Calculated properties

Crystal, Symmetry, System, Theory, Remark, Result
the aqueous cleavage of the Al-N bond of Al(NH2)2(NH3)-NHAl(NH2)2(NH3) (a cluster model of AlN) by F⁻, -, "3 further explicit waters, etchant at 1 mol/L, a path on which the metal first binds the new group", LC-ωPBE-D3(BJ)/SMD//B3LYP-D4, "this method missed its lab check; the change with temperature is unreliable; the metal has fewer neighbors than in many solids, so may react far more easily than its film; the metal may hold too few waters; ωB97M-V's barriers on metals are below measured ones; forms with a further bridge, which can be much lower, were left out", log10 of the pseudo-first-order Eyring rate constant per bond in s⁻¹ at 80 °C and 1 mol/L etchant 3.7
cyclo[C(CO)CHCHCHCH] adsorbed on Pt(111), -, -, rev-vdW-DF2, this method missed its lab check, "chemisorption or physisorption energy (negative if bound) -3.21 eV; ΔE_form with H2O, CH4 and H2 gases as the energy reference 5.97 eV"
InAlP2 (indium aluminum phosphide), "P-4m2, No. 115", point defect Sb_Al, DD-RSH-CAM, -, (2+/+) CTL above the VBM 1.04 eV; (2+/+) CTL below the CBM 1.33 eV; (+/0) CTL above the VBM 1.35 eV; (+/0) CTL below the CBM 1.02 eV; (0/−) CTL above the VBM 2.16 eV; (0/−) CTL below the CBM 0.21 eV
TaN (tantalum nitride), "P-62m, No. 189", "vacancy-mediated Cu diffusion, substitutional on the Ta site, paired with V_Ta", optB86b-vdW on r2SCAN geometries, not checked against measurements; may not be converged with the cell's size, solute–vacancy binding energy (positive = attractive) -0.29 eV